Computed values

Formula	Space group	Case	experimental value	Theory	Calculated band gap [eV]
Ti₄VIr₃	I4/mmm, no. 139	-	-	HSE	0.00
NbPt₃	Pm3̄m, no. 221	-	-	N12	0.00
SrCa₂SSe₂	Immm, no. 71	-1.2% biaxial strain parallel to (001)	-	DD-RSH-CAM+SOC	3.49
SrZn₂F₆	P3̄1m, no. 162	-	-	evGW0@r2SCAN	9.34
BaLaAu₂Sn₂	P3̄m1, no. 164	+0.5% uniaxial strain parallel to [0001]	-	HSE	0.00
LaAg₂GeSi	I4mm, no. 107	+2.4% biaxial strain parallel to (001)	-	HSE	0.00
Hg3SSeTe	Cm	on the lattice of Cd3SSeTe	-	HSE	0.00
Hf2ZrAlC4	Pmmm	-	-	GGA-PBEsol	0.00
CdPbSSe	P6̄m2, no. 187	-	-	B1WC	1.17
Hg₃ZnSeSTe₂	Amm2, no. 38	-	-	OFR2	0.00
InAl₄P₃As₂	R3m, no. 160	at 3 GPa	-	HSE	1.76
Sc₅SbP₄	Immm, no. 71	at the lattice parameters of Y₅SbP₄	-	HSE	0.00
Ti₄RuIrSi₄	C2/m, no. 12	-	-	GGA-PBEsol	0.00
MgGeAs₂ (magnesium germanium diarsenide)	Pna2₁, no. 33	-	-	rev-vdW-DF2	0.77
Cd5HgZn2Te8	P3m1	-	-	GGA-PBEsol	0.33
CrB-type tantalum monoboride	-	+1.6% (001) biaxial strain, out-of-plane dimension fixed	unstrained TaB (Cmcm): band gap = 0 eV (a metal, no gap)	WC	0.00